DD-RSH-CAM with spin-orbit coupling run on GaIn₂N₃ (space group Cmc2₁) finished: offset of the lowest direct gap above the band gap calculated with DD-RSH-CAM = 0.00 eV
DD-RSH-CAM with spin-orbit coupling run on In₃YSe₆ (space group R3) finished: offset of the lowest direct gap above the band gap calculated with DD-RSH-CAM = 0.10 eV
DD-RSH-CAM with spin-orbit coupling run on Rb4Sr2ZrNbO7N (space group P1) finished: offset of the lowest direct gap above the band gap calculated with DD-RSH-CAM = 0.00 eV
DD-RSH-CAM with spin-orbit coupling run on Nb₂Sr₂SiO₇ (space group Pmc2₁) finished: offset of the lowest direct gap above the band gap calculated with DD-RSH-CAM = 0.02 eV
DD-RSH-CAM with spin-orbit coupling run on WCa₂TeO₈ (space group I4̄) finished: offset of the lowest direct gap above the band gap calculated with DD-RSH-CAM = 0.06 eV
DD-RSH-CAM with spin-orbit coupling run on Sr4GeTe2 (space group I-42d) finished: offset of the lowest direct gap above the band gap calculated with DD-RSH-CAM = 0.05 eV
DD-RSH-CAM with spin-orbit coupling run on GaCu₂BTe₄ (space group I4̄) finished: offset of the lowest direct gap above the band gap calculated with DD-RSH-CAM = 0.47 eV
DD-RSH-CAM with spin-orbit coupling run on Sr3MgCdAs2Se2 (space group P63mc) finished: offset of the lowest direct gap above the band gap calculated with DD-RSH-CAM = 0.04 eV
DD-RSH-CAM with spin-orbit coupling run on Zn8In3Ga5O20 (space group R3m) finished: offset of the lowest direct gap above the band gap calculated with DD-RSH-CAM = 0.02 eV
DD-RSH-CAM run on C₃H₁₀PO₃N (space group P2₁) finished: offset of the lowest direct gap above the band gap calculated with DD-RSH-CAM = 0.07 eV
DD-RSH-CAM run on dysprosium(III) oxide (Dy₂O₃) (space group Ia3̄) (remark: 4f levels left out) finished: offset of the lowest direct gap above the band gap calculated with DD-RSH-CAM = 0.03 eV
DD-RSH-CAM with spin-orbit coupling run on Pt2ThO4 (space group I41/a) finished: offset of the lowest direct gap above the band gap calculated with DD-RSH-CAM = 0.00 eV
DD-RSH-CAM with spin-orbit coupling run on MgLa₂SiO₆ (space group R3̄) finished: offset of the lowest direct gap above the band gap calculated with DD-RSH-CAM = 0.15 eV
DD-RSH-CAM with spin-orbit coupling run on MgCuLiSe₂ (space group P3m1) finished: offset of the lowest direct gap above the band gap calculated with DD-RSH-CAM = 0.00 eV
DD-RSH-CAM run on Si₂₀S₃₉ (space group P1) finished: offset of the lowest direct gap above the band gap calculated with DD-RSH-CAM = 0.12 eV
DD-RSH-CAM with spin-orbit coupling run on CuAlSi2N4 (space group I-4) finished: offset of the lowest direct gap above the band gap calculated with DD-RSH-CAM = 0.62 eV